Computed values

O7 Ti2 V2 (space group #12), (010) surface, 12.8-Å-thick slab by HSE06 => magnetic moment per atom 0.36 Bohr magnetons per atom